{"compound": "monoclinic cesium cobalt iodide Cs4Co3I12", "space_group": "P21/c", "method": "r2SCAN+rVV10", "average volume per atom [A^3/atom]": 37.9}